{"formula": "MoNi2", "sg": "P6/mmm", "xc": "HSE06", "lowest optical phonon at the zone centre (negative if imaginary) [cm⁻¹]": 75.72}
{"formula": "In7AlN4P4", "sg": "P3m1", "xc": "PET-OMat-S (machine-learned potential)", "volume [Å³ per atom]": 20.2}
{"formula": "Ga2STe2", "sg": "No. 9", "xc": "r2SCAN+D4", "mean electronic relative permittivity": 7.485, "long-wavelength refractive index (mean over directions)": 2.736}
{"formula": "InAl5P4Bi2", "sg": "No. 156", "xc": "rMS-RPBEl", "volume [Å³ per atom]": 24.9}
{"formula": "Cd2Sb2O7 (cadmium pyroantimonate)", "sg": "No. 12", "xc": "SevenNet-0 (machine-learned potential)", "remark": "without LO-TO splitting", "top optical phonon [cm⁻¹]": 786}
{"formula": "LuIr2B2N", "sg": "I4/mmm", "xc": "LDA", "density of states within about 0.4 eV of the Fermi level [states/eV per atom]": 0.201}
{"formula": "Ga3AlPAs3", "sg": "No. 156", "case": "biaxial ε_∥ = +1%, (0001) plane", "xc": "PBE0", "calculated smallest direct gap [eV]": 2.172}
{"formula": "Ca3MgO4", "sg": "No. 65", "case": "+1.6% strain applied along the [001] axis", "xc": "rigid-ion Morse (force field)", "volume [Å³ per atom]": 12.8}
{"formula": "RbCdInF6", "sg": "No. 149", "xc": "SevenNet-l3i5 (machine-learned potential)", "lowest optical phonon at the zone centre (negative if imaginary) [cm⁻¹]": 67.18}
{"formula": "SrGe2Br3Cl3", "sg": "Cm", "xc": "HSE06", "remark": "doubtful: it includes the strain energy of another functional's geometry", "energy of formation [eV per atom]": -1.25}
{"formula": "InAlN2", "sg": "No. 156", "xc": "LDA", "calculated band gap [eV]": 1.02, "measured": "Al0.5In0.5N (alloy, wurtzite, P63mc): optical gap = 2.56 eV (film, sputtered on sapphire, degenerate n-type 10^20-10^21 cm-3, Burstein-Moss shifted)"}
{"formula": "Zr2MoMg", "sg": "No. 123", "xc": "HISS", "calculated band gap [eV]": 0.00}
{"formula": "PbTi2SnO6", "sg": "No. 160", "xc": "HSE06", "mean electron mass [electron masses]": 1.36}
{"formula": "MoIr2Al", "sg": "No. 123", "xc": "HSE06", "volume [Å³ per atom]": 13.9}
{"formula": "W5Ag", "sg": "Cmmm", "case": "+1% biaxial strain in the (001) plane", "xc": "MACE-MPA-0 (machine-learned potential)", "remark": "without LO-TO splitting", "top optical phonon [cm⁻¹]": 161}
{"formula": "Ga3In2Bi5", "sg": "No. 119", "xc": "r2SCAN", "volume [Å³ per atom]": 34.6}
{"formula": "BaCaAs2", "sg": "No. 187", "xc": "SevenNet-0 (machine-learned potential)", "bulk modulus [GPa]": 37}
{"formula": "PNO2F6", "sg": "No. 65", "xc": "SevenNet-0+D3(BJ) (machine-learned potential)", "volume [Å³ per atom]": 12.5}
{"formula": "VBiO5", "sg": "No. 15", "case": "with the lattice vectors of VSbO5", "xc": "PET-OMAD-S (machine-learned potential)", "lowest optical phonon at the zone centre (negative if imaginary) [cm⁻¹]": 26.33}
{"formula": "Zn2Mg2SeTe3", "sg": "No. 160", "xc": "PBEsol", "bulk modulus [GPa]": 45}
{"formula": "IrPS", "sg": "P213", "case": "+3.6% uniaxial strain along [001]", "xc": "LDA", "calculated band gap [eV]": 1.75}
{"formula": "Fr2NaTlF6", "sg": "No. 225", "xc": "mTASK", "remark": "doubtful", "hole mass (harmonic mean over directions) [m_e]": 9.333}
{"formula": "stannite Cu2CdGeTe4", "xc": "HSE06", "calculated band gap [eV]": 0.75}
{"formula": "Mg2Al2Se3Te2", "sg": "P-3m1", "xc": "rVV10", "bulk modulus [GPa]": 34}